DFT results

1T-niobium disulfide (P$\bar{3}$m1), substitutional Pt impurity at the Nb site, on 1 of 9 sublattice sites; rVV10; energy of substitution 2.7 eV
Cd$_4$SSe$_3$ (Pmn2$_1$), substitutional As impurity at the Se site (site 1 of 2), on 1 of 12 sublattice sites; DFT-r2SCAN; energy of substitution 2.4 eV